Computed values

When H2O adsorbed on a full inhibitor layer of ethanol (bound by EtOH → C2H5O* + ½ H2; 4.2 per nm²) on bare Pt(111) (1.67 nm² cell) is calculated with r2SCAN+rVV10 (remark: this method missed its lab check on layers' densities and losses), the adsorption energy for molecular (undissociated) adsorption, negative if favourable is -0.74 eV. We ran HSE06-D3(BJ)//r2SCAN+rVV10 on H2 adsorbed on Cu2O(100) with 5.6 bridging OH per nm² (a model of copper's native oxide), carrying the product of CoCp(CO)2 → C7H4CoO2* + H* (by C-H scission) (simulation cell cross-section 1.43 nm²) (remark: not checked against measurements; the precursor's own reaction is doubtful) and found that its adsorption energy for molecular (undissociated) adsorption, negative if favourable is -0.13 eV. When tricarbonyl(trimethylenemethane)ruthenium adsorbed on a full inhibitor layer of butanethiol (bound by BuSH + OH* → C4H9S* + H2O; 3.3 per nm²), less one molecule per cell, on amorphous HfO2 with 6.7 OH per nm² (1.19 nm² cell) is calculated with ωB97M-V//r2SCAN+rVV10 (remark: not checked against measurements; one patch of a glass that a learned potential made), the adsorption energy for molecular (undissociated) adsorption, negative if favourable is -0.76 eV. We ran RPBE//r2SCAN+rVV10 on H2 adsorbed on a full inhibitor layer of bis(dimethylamino)dimethylsilane (bound by SiMe2(NMe2)2 + H* → SiC4H12N* + C2H7N; 1.9 per nm²) on model Ru native oxide: disordered RuO2 overlayer on Ru(0001), 3.8 OH per nm² (simulation cell cross-section 1.57 nm²) (remark: r2SCAN+rVV10 missed its lab check on layers' densities and losses; its electronic state is in doubt; one patch of a glass that a learned potential made; the reference surface relaxed to a lower form) and found that its adsorption energy for molecular (undissociated) adsorption, negative if favourable is 0.05 eV. When bis(ethylcyclopentadienyl)ruthenium adsorbed on a full inhibitor layer of (3-aminopropyl)triethoxysilane (bound by APTES → SiC9H22NO3* + H*; 1.7 per nm²) on amorphous Si3N4 with surface densities of 4.3 NH2 and 4.3 NH per nm² (simulation cell cross-section 1.16 nm²) is calculated with ωB97M-V//r2SCAN+rVV10 (remark: not checked against measurements; one patch of a glass that a learned potential made; the reference layer relaxed to a lower form; the slab has a lower form), the adsorption energy for molecular (undissociated) adsorption, negative if favourable is -1.10 eV. We ran HSE06-D3(BJ)//r2SCAN+rVV10 on MoCl5 adsorbed on a full inhibitor layer of (dimethylamino)trimethylsilane (bound by SiMe3(NMe2) + H* → SiC3H9* + C2H7N; 2.3 per nm²) on rutile SnO2(110) terminated by 4.7 terminal and 4.7 bridging OH groups per nm² (simulation cell cross-section 1.29 nm²) (remark: not checked against measurements; sensitive to the slab's thickness) and found that its adsorption energy for molecular (undissociated) adsorption, negative if favourable is -0.52 eV. We ran ωB97M-V//r2SCAN+rVV10 on MoO2Cl2 adsorbed on a full inhibitor layer of butylsilane (bound by SiH3(nBu) + H* → SiC4H11* + H2; 2.7 per nm²), less one molecule per cell, on amorphous Al2O3 with 7.2 OH per nm² (1.11 nm² cell) (remark: not checked against measurements; one patch of a glass that a learned potential made; the slab has a lower form) and found that its adsorption energy for molecular (undissociated) adsorption, negative if favourable is -0.74 eV. We ran r2SCAN+rVV10 on (2,4-dimethylpentadienyl)(ethylcyclopentadienyl)ruthenium adsorbed on a full inhibitor layer of acetylacetone (enol) (bound by Hacac → C5H7O2* + ½ H2; 2.7 per nm²) on bare Cu(111) (1.48 nm² cell) (remark: not checked against measurements) and found that its adsorption energy for molecular (undissociated) adsorption, negative if favourable is -0.72 eV. When MoCl5 adsorbed on a full inhibitor layer of 3-hexyne (bound by hexyne + H* → C6H11*; 2.7 per nm²) on amorphous WO3 with 4.1 OH per nm² (a model of tungsten's native oxide) (1.46 nm² cell) is calculated with rev-vdW-DF2//r2SCAN+rVV10 (remark: not checked against measurements; one patch of a glass that a learned potential made), the adsorption energy for molecular (undissociated) adsorption, negative if favourable is -0.67 eV. We ran rev-vdW-DF2//r2SCAN+rVV10 on H2 adsorbed on O-terminated TiN(111) (a complete O layer on the sites of the next N layer, H on a third of the O) carrying the product of O-H* + MoO2Br2 → O-MoO2Br* + HBr (simulation cell cross-section 0.93 nm²) (remark: not checked against measurements; the reference surface relaxed to a lower form) and found that its adsorption energy for molecular (undissociated) adsorption, negative if favourable is -0.07 eV. When bis(ethylcyclopentadienyl)ruthenium adsorbed on a full inhibitor layer of butylsilane (bound by SiH3(nBu) → SiC4H10* + H2; 6.3 per nm²) on bare Ru(0001) surface (simulation cell cross-section 1.57 nm²) is calculated with optB88-vdW//r2SCAN+rVV10 (remark: not checked against measurements; the reference layer relaxed to a lower form), the adsorption energy for molecular (undissociated) adsorption, negative if favourable is -0.91 eV. When tetrakis(dimethylamido)hafnium adsorbed on a full inhibitor layer of butylphosphonic acid (bound by BuPO3H2 + OH* → PC4H10O3* + H2O; 3.4 per nm²) on amorphous MoO3 with 4.1 OH/nm² (model of the native oxide on Mo) (simulation cell cross-section 1.46 nm²) is calculated with HSE06-D3(BJ)//r2SCAN+rVV10 (remark: not checked against measurements; includes a rearrangement of the surface; its electronic state is in doubt; one patch of a glass that a learned potential made), the adsorption energy for molecular (undissociated) adsorption, negative if favourable is -1.19 eV. We ran rev-vdW-DF2//r2SCAN+rVV10 on H2 adsorbed on AlN(0001), with NH2 on three in four of the top Al atoms and NH3 on the rest, carrying the product of N-H* + Mo(NMe2)4 → N-Mo(NMe2)3* + HNMe2 (1.00 nm² cell) (remark: not checked against measurements; its electronic state is in doubt; the polar slab has an unscreened field; the precursor's own reaction is doubtful; the reference surface relaxed to a lower form) and found that its adsorption energy for molecular (undissociated) adsorption, negative if favourable is -0.10 eV. We ran HSE06-D3(BJ)//r2SCAN+rVV10 on tricarbonyl(trimethylenemethane)ruthenium adsorbed on a full inhibitor layer of octylphosphonic acid (bound by OctPO3H2 + OH* → PC8H18O3* + H2O; 4.1 per nm²) on amorphous SiO2 with 4.1 OH/nm² (simulation cell cross-section 1.45 nm²) (remark: not checked against measurements; one patch of a glass that a learned potential made; the slab has a lower form) and found that its adsorption energy for molecular (undissociated) adsorption, negative if favourable is -0.55 eV. When bis(ethylcyclopentadienyl)ruthenium adsorbed on a full inhibitor layer of butanethiol (bound by BuSH → C4H9S* + ½ H2; 5.3 per nm²) on (2×1) oxygen-covered W(110) surface (½ ML in threefold sites) (simulation cell cross-section 1.70 nm²) is calculated with optB88-vdW//r2SCAN+rVV10 (remark: not checked against measurements), the adsorption energy for molecular (undissociated) adsorption, negative if favourable is -0.82 eV. We ran r2SCAN+rVV10 on MoO2Cl2 adsorbed on a full inhibitor layer of aniline (bound by aniline → C6H6N* + H*; 2.7 per nm²) on bare NiSi(010), in the setting Pnma, whose b is the shortest axis (1.13 nm² cell) (remark: not checked against measurements; the slab has a lower form) and found that its adsorption energy for molecular (undissociated) adsorption, negative if favourable is -3.10 eV.